First-principles data

## gas-phase dissociative ionization e⁻ + GeMe3(NiPr2) → GeMe3⁺ + NiPr2 + 2 e⁻
r²SCAN-D4//ωB97X-D3(BJ) results
remark: not checked against measurements
thermochemical threshold at 0 K: 9.15 eV

## gas-phase dissociative electron attachment e⁻ + YCl3(NHMe2) → YCl2(NHMe2) + Cl⁻
CCSD(T)//ωB97X-D3(BJ) results
remark: not checked against measurements
thermochemical threshold at 0 K: 2.22 eV

## the gas-phase dissociative ionization e⁻ + GeCl2(NEtMe) → GeCl2⁺ + NEtMe + 2 e⁻
CCSD(T)//ωB97X-D3(BJ) results
remark: not checked against measurements
thermochemical threshold at 0 K: 11.44 eV

## gas-phase dissociative ionization e⁻ + GaCl2(hmds) → GaCl(hmds)⁺ + Cl + 2 e⁻, hmds: bis(trimethylsilyl)amido
ωB97M-V//ωB97X-D3(BJ) results
remark: not checked against measurements
thermochemical threshold at 0 K: 10.78 eV

## gas-phase dissociative electron attachment e⁻ + Mg(NHMe)(NEtMe) → Mg(NEtMe) + NHMe⁻
r²SCAN-D4//ωB97X-D3(BJ) results
remark: not checked against measurements
thermochemical threshold at 0 K: 2.65 eV

## the gas-phase dissociative ionization e⁻ + AlH(SMe) → AlH + SMe⁺ (rearranged) + 2 e⁻
ωB97M-V//ωB97X-D3(BJ) results
remark: not checked against measurements
thermochemical threshold at 0 K: 10.09 eV

## Cl atom loss on electron ionization of gaseous Nb(CF₃)Cl₄ leaving a rearranged Nb(CF₃)Cl₃⁺ cation and 2 free electrons
r²SCAN-D4//ωB97X-D3(BJ) results
remark: not checked against measurements
thermochemical threshold at 0 K: 11.19 eV

## gas-phase dissociative ionization e⁻ + TeMe(NHtBu) → TeMe + NHtBu⁺ (rearranged) + 2 e⁻
r²SCAN-D4//ωB97X-D3(BJ) results
remark: not checked against measurements
thermochemical threshold at 0 K: 6.87 eV